{"formula": "distorted cubic TaN(100) without adsorbates", "case": "surface Ta atom (bonded to H and 5 N; 0.5 Å below the adsorbate-free surface's top heavy atom) beside reacted HI (split into I (on Ta) and H (on Ta)), coverage 0.65 × 10¹⁴ cm⁻²", "xc": "r²SCAN ΔSCF on r²SCAN+rVV10 geometries", "remark": "its lab check passed, but had no case like this; the thin slab distorts; the surface is metastable, as it has a lower form; the slab is probably too thin, so it may be 0.4 eV off; its calibration, in a metal, may not carry over; other products may be lower", "Ta 4f7/2 core-level binding energy (CLBE, Fermi-level reference, aligned to one measured peak) [eV]": 23.85}